Computed values

Formula; Symmetry; System; Method; Voronoi atomic spin population ρ [electrons]
monoclinic HfO2; P21/c; Lu on Hf's site next to Ta on Hf's site, charge -1, spin 1/2, about C1 symmetry, nucleus: Lu with 7 O at 2.15 to 2.35 Å, part of the defect, 3.3 Å from the atom with the most spin; DD-PBE0 on HSE06 geometries; 0.001